DFT results

| Formula | Symmetry | Theory | Result |
|---|---|---|---|
| Na5Li3Ti2S8 | C2/c | r2SCAN meta-GGA | gap slope with pressure -4.8 meV/GPa; calculated gap slope with log volume 0.15 eV; calculated least direct gap slope with log volume -0.05 eV; hydrostatic bulk modulus 31.6 GPa |
| AgAl | Pmmn | r2SCAN meta-GGA | permittivity at 633 nm (ε1) -14; permittivity at 633 nm (ε2) 32 |
| FeNiAs | Pm | r2SCAN meta-GGA | elastic constant (C44) 38.3 GPa; elastic constant (C55) 61.8 GPa; elastic constant (C66) 52.3 GPa; elastic constant (C15) -5.1 GPa; elastic constant (C25) -0.7 GPa; elastic constant (C35) -1.4 GPa |
| CrFeRh | I4mm | r2SCAN meta-GGA | unscreened plasma energy of free electrons 1.89 eV; least unscreened plasma energy over polarisations 1.07 eV; plasmonic quality −ε1/ε2 at 633 nm 0.15; sunlight absorbed by an opaque piece 38 %; daylight through a 10 nm film 14 %; width of hyperbolic range 0.00 eV |
| Na2PdS2 | Cmc21 | r2SCAN meta-GGA | elastic constant (C44) 22.7 GPa; elastic constant (C55) 10.3 GPa; elastic constant (C66) 17.7 GPa |
| CrTiO₃ | P1 | r2SCAN+U | shear modulus 96.7 GPa; Young's modulus 252 GPa; Poisson ratio 0.30; density 4.79 g/cm³; hydrostatic bulk modulus 214 GPa; universal anisotropy index 0.16 |
| HfMnFe4 | F-43m | r2SCAN meta-GGA | sizes of spin moments (with spin-orbit coupling, Hf) 0.56 μB; sizes of spin moments (with spin-orbit coupling, Mn) 3.61 μB; sizes of spin moments (with spin-orbit coupling, Fe) 2.40 μB; net spin moment (with spin-orbit coupling) 11.62 μB per formula unit |
| Zr₅Mn₄Fe | P4/mmm | r2SCAN meta-GGA | states at the Fermi level 0.95 per eV per atom |
| KCaBiF6 | P-6 | r2SCAN meta-GGA | hole mass (in the ab plane) 5.5 m_e; hole mass (along c) 7.9 m_e |
| FrHTe | Amm2 | r2SCAN+rVV10 | mean electron mass 0.28 m_e |
| V4Mn5Ru | P4/mmm | r2SCAN with spin–orbit coupling | magnetic anisotropy constant 1.48 MJ/m³; magnetic anisotropy energy 0.14 meV per magnetic atom; magnetic anisotropy field 10 T; magnetic hardness parameter 3.81; bound on the energy product 25 kJ/m³; spin magnetisation 0.36 T |
| BaFe₂Cl₈ | C2/c | r2SCAN+U+rVV10 | hole mass (at 6° from the normal to the ab plane) 2.3 m_e; hole mass (along b) 12 m_e |